First-principles data

An O atom (bonded to 2 Ga and 1 Zn; 2.94 Å from the defect) at an O vacancy holding one H (charge +1; as H on metal; the missing O was bonded to 2 Ga and 2 Zn; nearest metals Ga at 1.8 Å, Ga at 1.9 Å, Zn at 2.6 Å, Zn at 3.3 Å and Zn at 3.6 Å) in a-InGaZnO4 (low density, 5.24 g/cc) was studied in r2SCAN (remark: such values missed their lab check; a learned potential made the glass), where its ¹⁷O QCC (C_Q) equals 5.13 MHz and its η_Q equals 0.70.
Within optB88-vdW//rev-vdW-DF2, Si_ad on TiAl(110) (γ phase, Al-terminated) (remark: the same calculation in rev-vdW-DF2 missed its lab check) is found to have a ΔE_form (ref. SiH4(g) and H2(g)) of -0.11 eV.
A C atom (in C3H9Si; bonded to 3 H and Si; one of 3 alike) of the adsorbed product of the step Si-H* + SiMe3(NMe2) → Si-SiMe3* + HNMe2 on Si(100)-(2×1), with one H on each dimer atom (coverage 0.85 per nm²) was studied in PBEsol ΔSCF on r²SCAN+rVV10 geometries (remark: not checked against measurements; the product may have lower forms), where its C 1s core-electron binding energy (CEBE) relative to that of C with 3 H and one Si as bonded neighbours in the free Me3SiNMe2 molecule equals -1.08 eV.
near-surface diffusion of atomic F into the Al(111) slab (2.0 F nm⁻², initial state: lowest-energy site ≤ 2.15 Å deep, final state: lowest-energy site 2.15–4.3 Å deep) was studied in BEEF-vdW on rescaled rev-vdW-DF2 geometries (remark: not checked against measurements), where its E_a (overall, without ZPE) equals 0.76 eV.